Calculated properties

According to HSE06 hybrid DFT, the (100) surface of ZrMnGe2 (P4/nmm) (11.2 Å film) (remark: doubtful) has a spin polarization near EF of -9.92 %.